When SnPt2S2Se4 [P3m1] (+2.4% uniaxial strain along [1-100]) is calculated with rev-vdW-DF2, the density of states within about 0.2 eV of the Fermi level is 0.152 states/eV per atom, the energy relative to the unstrained cell is 4.067 meV/atom and the uniaxial stress, positive in tension is 2.564 GPa.
We ran rev-vdW-DF2 on Ga4S4SeTe [C2/m] (at 6 GPa) and found that its density of states within about 0.2 eV of the Fermi level is 0.399 states/eV per atom.
When TaNi7 [P-6m2] is calculated with DFT (LDA), the density of states within about 0.2 eV of the Fermi level is 1.306 states/eV per atom.
When InHf3Bi5 [P6/mmm] is calculated with hybrid DFT (HSE06) (remark: doubtful), the density of states within about 0.2 eV of the Fermi level is 0.428 states/eV per atom.
We ran optB88-vdW on Mn4Pt2CuAu [C222] and found that its density of states within about 0.2 eV of the Fermi level is 0.395 states/eV per atom, its spin polarisation near the Fermi level is -3.81 % and its largest spin moment on one atom is 3.729 μB.
When MnFeZn4 [Immm] (+1.12% shear strain between [100] and [001]) is calculated with HISS, the density of states within about 0.2 eV of the Fermi level is 0.192 states/eV per atom, the spin polarisation near the Fermi level is -20.45 % and the largest spin moment on one atom is 4.165 μB.
We ran DFT (PBEsol) on MoIr3Pt4 [I4/mmm] (on the lattice of MoCo3Pt4) and found that its density of states within about 0.2 eV of the Fermi level is 1.025 states/eV per atom.
We ran DFT (r2SCAN) on Sc2Ir3In2 [R3m] and found that its density of states within about 0.2 eV of the Fermi level is 0.593 states/eV per atom.
We ran DFT (PBEsol) on Co2RuSi2 [R3m] (remark: doubtful: the average over energy may be far from the value at the Fermi level itself, and can even change the other way) and found that its density of states within about 0.2 eV of the Fermi level is 0.722 states/eV per atom.
We ran vdW-DF on Sr6Al2O [Fm-3m] (on the lattice of Sr6In2O) and found that its density of states within about 0.2 eV of the Fermi level is 1.242 states/eV per atom.
We ran WC on PbPd6Bi [P4/mmm] (remark: doubtful) and found that its density of states within about 0.2 eV of the Fermi level is 0.481 states/eV per atom.
When LaSb [P4/mmm] is calculated with DFT (r2SCAN) (remark: doubtful), the density of states within about 0.2 eV of the Fermi level is 0.397 states/eV per atom and the mean Fermi velocity is 3.826 10⁵ m/s.
When Nb2MoGe2Si4 [C2] (at 6 GPa) is calculated with WC, the density of states within about 0.2 eV of the Fermi level is 0.339 states/eV per atom.
When Ba2In7Sn [P-4m2] (-1.5% uniaxial strain along [110], other dimensions held) is calculated with DFT (PBEsol) (remark: doubtful), the density of states within about 0.2 eV of the Fermi level is 0.283 states/eV per atom.
We ran DFT (r2SCAN) on In3AlSb4 [P2/m] and found that its density of states within about 0.2 eV of the Fermi level is 0.602 states/eV per atom.
We ran DFT (PBEsol) on Ca2Pt2In [C2/c] (+1.5% biaxial strain in the (100) plane) and found that its density of states within about 0.2 eV of the Fermi level is 0.360 states/eV per atom, its energy relative to the unstrained cell is 3.410 meV/atom and its mean in-plane stress, positive in tension is 1.618 GPa.